DFT results

WSiGe (Amm2)
functional: WC
remark: doubtful: it includes the strain energy of another functional's geometry
ΔE_mix vs. Cmcm WSi2 and Cmcm WGe2: 40.10 meV/atom